According to OFR2, CdPtSi (Pnma) has a calculated bandgap energy of 0.00 eV.
At the EV93 level, the (010) lithium monoarsenide surface (P21/c) (10.5 Å film) shows a calculated bandgap energy of 0.00 eV.